DFT results

hydroxylated α-Al2O3(0001), with 15.3 bridging OH per nm², band of the Al-O stretch of OH bonded to two Al (mixed with the bend of OH bonded to two Al; 3 modes per cell) at the reacting site after the step O-H* + O-MoF5* → (O)2MoF4* + HF (earlier: MoF6 binds at O-H and loses F as HF), 1.4 nm² cell / r2SCAN+rVV10 (remark: such values missed their lab check in r2SCAN+rVV10; the product may have lower forms; less sure, as it couples to atoms that were held) / lowest harmonic normal-mode frequency within the band 701 cm-1 / harmonic wavenumber of the highest mode in the band 719 cm-1
bare Si(100), with buckled dimers (p(2×2)), band of the N-C stretch of CH3 bonded to N (mixed with the C-C stretch of CH3 bonded to C; the lower in wavenumber of 2 such; 3 modes per cell) at the reacting site after the step Hf(NEtMe)4 → Hf(NEtMe)3* + NEtMe*, 1.2 nm² cell / r2SCAN+rVV10 (remark: the product may have lower forms) / lowest harmonic normal-mode frequency within the band 976 cm-1 / harmonic wavenumber of the highest mode in the band 1019 cm-1 / harmonic vibrational frequency for an electric field normal to the surface 1006 cm-1 / infrared absorption wavenumber (harmonic approx., in-plane field) 996 cm-1
clean Ru(0001) surface, band of the bend of CH bonded to two C and Ru (mixed with the C-C stretch of CH3 bonded to C; the 2nd highest in wavenumber of 4 such; 2 modes per cell) at the reacting site after the step Cu(acac)2 → Cu(acac)* + acac*, 1.0 nm² cell / r2SCAN+rVV10 (remark: such values missed their lab check in r2SCAN+rVV10; the product may have lower forms) / lowest harmonic normal-mode frequency within the band 1155 cm-1 / harmonic wavenumber of the highest mode in the band 1170 cm-1
β-Si3N4(0001) with 6.0 NH2 and 6.0 NH per nm², band of the bend of NH bonded to two Si (the higher in wavenumber of 2 such; 3 modes per cell) at the reacting site after the step N-H* + SiHCl3 → N-SiHCl2* + HCl, 1.5 nm² cell / r2SCAN+rVV10 (remark: such values missed their lab check in r2SCAN+rVV10; the product may have lower forms) / lowest harmonic normal-mode frequency within the band 1180 cm-1 / harmonic wavenumber of the highest mode in the band 1236 cm-1 / harmonic vibrational frequency for an electric field normal to the surface 1223 cm-1 / infrared absorption wavenumber (harmonic approx., in-plane field) 1195 cm-1
α-cristobalite SiO2(101) with 4.9 single silanols per nm², band of the Si-O stretch of OH bonded to Si (mixed with the motion of the slab's own bonds; 3 modes per cell) at the reacting site after the step Ga-O-H* + HfCl4 → Ga-O-HfCl3* + HCl (earlier: GaMe3 binds at O-H and loses Me as CH4, then H2O replaces the grafted group's Me with OH, releasing CH4 (twice)), 1.6 nm² cell / r2SCAN+rVV10 (remark: such values missed their lab check in r2SCAN+rVV10; the product may have lower forms) / lowest harmonic normal-mode frequency within the band 955 cm-1 / harmonic wavenumber of the highest mode in the band 970 cm-1
4H-SiC(0001) surface with each topmost Si atom terminated by one OH group, band of the antisymmetric C-H stretch of CH3 bonded to N (the higher in wavenumber of 2 such; 4 modes per cell) at the reacting site after the step O-H* + Hf(NMe2)4 → O-Hf(NMe2)3* + HNMe2, 1.0 nm² cell / r2SCAN+rVV10 (remark: an idealized termination; the product may have lower forms) / lowest harmonic normal-mode frequency within the band 3064 cm-1 / harmonic wavenumber of the highest mode in the band 3099 cm-1
AlN(10-10), with one OH on each top Al and one H on each top N, band of the umbrella of CH3 bonded to Si (3 modes per cell) at the reacting site after the step O-H* + SiMe3(NMe2) → O-SiMe3* + HNMe2, 0.9 nm² cell / r2SCAN+rVV10 (remark: the product may have lower forms) / lowest harmonic normal-mode frequency within the band 1251 cm-1 / harmonic wavenumber of the highest mode in the band 1267 cm-1 / harmonic vibrational frequency for an electric field normal to the surface 1266 cm-1 / infrared absorption wavenumber (harmonic approx., in-plane field) 1253 cm-1